First-principles data

Within r²SCAN+D3(BJ), HfZr2SeSTe4 in Cm, no. 8 is found to have a V/N of 29 Å³ per atom.